## In2Au6Pd (C2/m), (010) surface plane, 4.1 Å thick
r2SCAN meta-GGA results
remark: doubtful: the cells may differ in a second way, such as a distortion that only some of them made, so their differences needn't come from the stated change
specific surface energy: 0.94 J/m²

## Sc4AsTe3 (Cmmm), As-site Si, 1 out of 4
r2SCAN+D3(BJ)-ATM results
energy of substitution: 1.32 eV

## MoNb2Ta2P5 (P-6m2)
optB88-vdW results
N(E) within ~0.4 eV of E_F: 0.321 states/eV per atom

## Zn4HgS3Te2 (Cm)
HSE06 hybrid DFT results
computed width of the largest electronic gap close to E_F: 1.682 eV
computed energy gap between occupied and unoccupied states: 1.682 eV

## PtFe5 (R-3m), (11-20) surface plane, 3.9 Å thick
HSE06 hybrid DFT results
remark: not the ground state; doubtful: the run may have ended in a false, metastable or unconverged electronic or spin state
work function φ: 4.12 eV

## Zn10Ni2Sc (P-1), neutral vacant Zn site (site 5 of 6), 26-site supercell
r2SCAN meta-GGA results
mean outward displacement of first-shell atoms from the defect site: -0.025 Å
maximum host-atom displacement: 0.266 Å

## Ni2PdCo2 (R-3m), (10-11) surface plane, 8.8 Å thick
TM results
remark: doubtful: it includes the strain energy of another functional's geometry
specific surface energy: 2.59 J/m²

## Sn2NiAuPd (P3m1), (11-20) surface plane, 6.6 Å thick
r2SCAN meta-GGA results
work function φ: 4.51 eV

## GaRuSr4O8 (Cmmm), neutral Sr self-interstitial, 28-site supercell
GGA-PBEsol results
remark: not the ground state
M_tot per cell: 4 μ_B
largest on-site spin moment: 1.106 μ_B

## AgAlTe2 (silver aluminum telluride) (I-42d), Te-site As, 1 out of 16
r2SCAN+D3(BJ)-ATM results
M_tot per cell: 0.966 μ_B
largest on-site spin moment: 0.221 μ_B

## V3Ti (Cmcm), (001) surface plane, 8.4 Å thick
MVS results
work function φ: 4.66 eV

## LaCu3P2 (C2/m), (100) surface, 19.8 Å film
MACE-MPA-0 (machine-learned potential) results
specific surface energy: 1.30 J/m²

## Al5Cu2NiRu6 (P4mm), Ru-site Fe (site 3 of 6), doped with 16.7% iron
GGA-PBEsol results
N(E) within ~0.4 eV of E_F: 0.961 states/eV per atom
spin polarization near E_F: -6.34 %
M_tot per cell: 0.692 μ_B
largest on-site spin moment: 0.569 μ_B

## LaYN2 (P4/mmm)
DFT-LDA results
remark: doubtful: it includes the strain energy of another functional's geometry
alloy formation enthalpy from the Fm-3m parent compounds LaN and YN: 105.0 meV/atom

## Sn2GeSi9 (P3m1), Ge-site Ga, 1 out of 4
GGA-PBEsol results
N(E) within ~0.4 eV of E_F: 0.122 states/eV per atom

## Pd2NiTe4 (C2/m), (010) surface, 10.2 Å film
PET-OMat-S (machine-learned potential) results
specific surface energy: 0.47 J/m²